Computed values

| Crystal | Case | Method | Remark | Result |
|---|---|---|---|---|
| interstitial H at the coincidence interface of C54 TiSi2(001) with Ta-terminated WC-type TaN(0001) | area per solute 1.38 nm², commensurate at 7:19 surface cells, twist angle of 4.2°, in-plane strains of -1.2% and -1.8% in TaN, lattice axes labelled a < b < c | DFT (r2SCAN) | not checked against measurements; an idealized interface, with no sites tried inside the TaN; the host has moments that may be an artifact; the conductor would break within itself first | E_seg^FS, interstitial solute from bulk TiSi₂ to the TaN fracture surface (negative = bound) -1.99 eV |
| interstitial C at the coincidence interface of C54 TiSi2(001) with Ru(0001) | solute coverage of one atom per 0.79 nm², 1 surface cells matched to 3, twisted by 29.9°, Ru under 2% and 1.4% strain, shortest axis taken as a and longest as c | DFT (r2SCAN) | not checked against measurements; an idealized interface, with no sites tried inside the Ru; the conductor would break within itself first | free-surface segregation energy from an interstitial site in bulk TiSi2 (negative if bound) (solute on the Ru fracture surface) -2.08 eV |